compound & system & method & remark & result \\
\hline
initially clean Al(110) surface with Br at a coverage of 6.7 × 10¹⁴ cm⁻² & recoil ejection of Al from the surface, kick along the outward normal to the Al atom, which has 7 Al-Al and 2 Al-Br bonds to the surface and lies 2.24 Å below the highest atom, 0.90 nm² cell at 0 K & r2SCAN molecular dynamics & this method missed its lab check on differences between elements' cohesive energies; it passes close to another atom & critical recoil energy for the Al to be ejected as AlBr$_2$ 9.29 eV \\
Br/Si(100) at a coverage of 10.2 nm⁻² (substrate initially bare with p(2×2) buckled dimers) & recoil ejection of Br from the surface, kick along the outward normal to the Br atom, which has 1 Br-Si bond to the surface and is outermost, 1.18 nm² cell at 0 K & r2SCAN molecular dynamics & this method missed its lab check on differences between elements' cohesive energies; may be off, as the trajectory didn't conserve energy well & critical recoil energy for the Br to be ejected as Br$_3$Si 2.95 eV \\
amorphous HfO$_2$ surface with 6.7 nm⁻² OH, modified by OH→F replacement at 6.7 nm⁻² & recoil ejection of HfF from the surface, kick along the outward normal to the group HfF as a whole, which has 2 Hf-O and 3 Hf-F bonds to the surface and whose Hf lies 1.90 Å below the highest atom, 1.19 nm² cell at 0 K & r2SCAN molecular dynamics & not checked against measurements; a learned potential made the glass; the threshold for a recoil of one of its atoms alone could be quite different & critical recoil energy for the Hf to be ejected as HfF$_3$O 16.6 eV \\
Cl-Ge(100)(2×1) with one Ge-Cl bond on each dimer atom & recoil ejection of GeCl from the surface, kick 50° from the outward normal at a random open azimuth to the group GeCl as a whole, which has 3 Ge-Ge bonds to the surface and whose Ge lies 2.03 Å below the highest atom, 1.28 nm² cell at 0 K & r2SCAN molecular dynamics & this method missed its lab check on differences between elements' cohesive energies; it passes close to another atom; a weaker kick sends it skimming sideways, and might free it in the end; the threshold for a recoil of one of its atoms alone could be quite different & minimum recoil energy for ejection 9.98 eV; ratio of threshold recoil energy to frozen-atom removal energy 2.07 \\
MgO(100) with each replaced O exchanged for 2 F, 11.4 per nm², starting from the bare surface & recoil ejection of MgF from the surface, kick along the outward normal to the group MgF as a whole with ligands that it shared with its neighbours, which has 4 Mg-F and 1 F-Mg bonds to the surface and whose Mg lies 0.45 Å below the highest atom, 1.41 nm² cell at 0 K & r2SCAN molecular dynamics & not checked against measurements; the threshold for a recoil of one of its atoms alone could be quite different & minimum recoil energy for ejection 13.3 eV; ratio of threshold recoil energy to frozen-atom removal energy 1.24 \\
reconstructed (001) facet of bare monoclinic ZrO$_2$ & recoil ejection of O from the surface, kick along the outward normal to the O atom, which has 2 O-Zr bonds to the surface and is outermost, 1.07 nm² cell at 0 K & r2SCAN molecular dynamics & not checked against measurements & minimum recoil energy for ejection 9.99 eV; ratio of threshold recoil energy to frozen-atom removal energy 1.07 \\
β-Si3N4(0001) with 6.0 Si-H and 6.0 NH per nm² & recoil ejection of H from the surface, kick along the outward normal to the H atom, which has 1 H-N bond to the surface and lies 0.37 Å below the highest atom, 1.50 nm² cell at 0 K & r2SCAN molecular dynamics & not checked against measurements & minimum recoil energy for ejection 5.09 eV; ratio of threshold recoil energy to frozen-atom removal energy 1.06 \\
OCH$_3$-bearing α-cristobalite SiO$_2$(101), 4.9 per nm² & recoil ejection of O from the surface, kick along the outward normal to the O atom, which has 2 O-Si bonds to the surface and lies 3.31 Å below the highest atom, 1.63 nm² cell at 0 K & r2SCAN molecular dynamics & not checked against measurements & minimum recoil energy for ejection 11.7 eV; ratio of threshold recoil energy to frozen-atom removal energy 1.23 \\
initially clean Ru(0001) surface with O at a coverage of 7.9 × 10¹⁴ cm⁻² & recoil ejection of Ru from the surface, kick along the outward normal to the Ru atom, which has 9 Ru-Ru and 2 Ru-O bonds to the surface and lies 1.16 Å below the highest atom, 0.76 nm² cell at 0 K & r2SCAN molecular dynamics & this method missed its lab check on differences between elements' cohesive energies; it probably has to squeeze past another atom & minimum recoil energy for ejection 10.9 eV; ratio of threshold recoil energy to frozen-atom removal energy 1.22 \\
hydroxylated α-Al2O3(0001), with 15.3 bridging OH per nm², then modified (added HCl: 0.7 per nm²) & recoil ejection of Cl from the surface, kick along the outward normal to the Cl atom, which has no covalent bonds to the surface and is outermost, 1.37 nm² cell at 0 K & r2SCAN molecular dynamics & not checked against measurements; it's an ion on the surface but leaves neutral, so this includes moving an electron & minimum recoil energy for ejection 5.81 eV; ratio of threshold recoil energy to frozen-atom removal energy 1.05 \\
amorphous Si$_2$N$_2$O surface with 1.7 nm⁻² NH$_2$, 3.4 nm⁻² OH and 3.4 nm⁻² NH & recoil ejection of H from the surface, kick along the outward normal to the H atom, which has 1 H-O bond to the surface and lies 1.06 Å below the highest atom, 1.18 nm² cell at 0 K & r2SCAN molecular dynamics & not checked against measurements; a weaker kick sends it skimming sideways, and might free it in the end; a learned potential made the glass & minimum recoil energy for ejection 7.18 eV; ratio of threshold recoil energy to frozen-atom removal energy 1.34 \\